{"compound": "Pd₂Sc₂Sn", "space_group": "P4/mbm, #127", "system": "Pb incorporated on the Sn sublattice, sublattice concentration 1/6", "method": "r2SCAN+SOC", "remark": "doubtful: it includes the strain energy of another functional's geometry", "substitutional energy [eV]": 0.5}
{"compound": "BiCaO₃", "space_group": "P2₁/c, #14", "system": "(010) face, 6.0 Å thick layer", "method": "TM", "VBM depth below vacuum [eV]": 5.6}
{"compound": "B3PAsSb", "space_group": "Cm", "system": "(010) surface, 8.5 Å film", "method": "r2SCAN meta-GGA", "calculated minimum direct band gap [eV]": 0.988}
{"compound": "Ni₂PdSi₃", "space_group": "P4mm, #99", "system": "Sb incorporated on the Si sublattice (site 1 of 6), sublattice concentration 1/24", "method": "HSE06 hybrid DFT", "remark": "doubtful: it includes the strain energy of another functional's geometry", "substitutional energy [eV]": 1.9}
{"compound": "Ca2YZn3", "system": "(110) film, about 8 Å thick", "method": "rev-vdW-DF2", "work function φ [eV]": 3.4}
{"compound": "Pt₁₂ScY₃", "space_group": "P4/mmm, #123", "system": "Zr incorporated on the Y sublattice (site 2 of 2), sublattice concentration 1/6", "method": "MACE-MPA-0 (machine-learned potential)", "substitutional energy [eV]": -0.3}
{"compound": "CoGe₂Pt", "space_group": "P2₁/m, #11", "system": "neutral Co on the Pt site, 32-atom host supercell, chemical potentials taken from the elemental phases", "method": "PET-OMat-S (machine-learned potential)", "E_f [eV]": 0.8}
{"compound": "N₂RaTh", "space_group": "P6₃/mmc, #194", "system": "neutral Ra vacancy, supercell of 32 atoms", "method": "mBEEF", "net spin magnetic moment per cell [μ_B]": 1.999, "largest on-site spin moment [μ_B]": 0.129}